Calculated properties

formula  space group  functional  result
Ca2ZnSb2  Pnma  r2SCAN+rVV10  zinc 3d occupation number per atom 10; occupied Zn 3d band centre relative to the VBM -7.65 eV; antimony 5s occupation number per atom 1.8; occupied Sb 5s band centre relative to the VBM -9.39 eV; antimony 5p occupation number per atom 4.8; occupied Sb 5p band centre relative to the VBM -2.32 eV
K₄Zn₂GeSi  Amm2  r²SCAN  elastic tensor component C44 4.5 GPa; elastic tensor component C55 21.5 GPa; elastic tensor component C66 7.2 GPa
BaSrRuO₄  I4mm  r²SCAN  CIELAB lightness L* 51; CIE 1976 a* coordinate -6; color parameter b* 2; chroma (C*_ab) 6
FeAs₂O₄  P4₂/mbc  r2SCAN+U  mean atoms-in-molecules (AIM) basin volume for Fe 9.2 Å^3; mean atoms-in-molecules (AIM) basin volume for As 19.5 Å^3; mean atoms-in-molecules (AIM) basin volume for O 13.5 Å^3